Computed values

Formula  Case  Method  Remark  E(+5/-1) − EV in bixbyite In2O3 [eV]
H-decorated C_O defect in the near-interface region of a-Al2O3 on bixbyite In2O3(001)  a-Al2O3 side of interface 1, d = 0.4 Å  HSE06  one site in one model; one charge is only metastable; the passivant doesn't stay bonded at the defect; includes a wider rearrangement of the stack; an unsure charge correction; this method missed its lab check  2.72